Computed values

Compound & Space group & Functional & Bulk modulus [GPa] \\
\hline
Co1 Pd5 & #189 & SevenNet-0 (machine-learned potential) & 172 \\